The reaction MoO2Br2 → MoO2Br* + Br* (opening one of the surface's Si-Si bonds) on H-passivated Si(100)-2×1 with each dimer atom bonded to one H (A = 1.18 nm² per cell) was studied in r2SCAN+rVV10, where its dTS(Mo–Si) of the bond formed in the reaction equals 2.81 angstrom, its dTS(Br–Si) of the bond formed in the reaction equals 2.48 angstrom, its dTS(Mo–Br) of the bond cleaved in the reaction equals 2.72 angstrom, its transition-state distance of the cleaved Si-Si bond equals 2.79 angstrom and its lower bound on the imaginary frequency of the transition state equals 130 1/cm.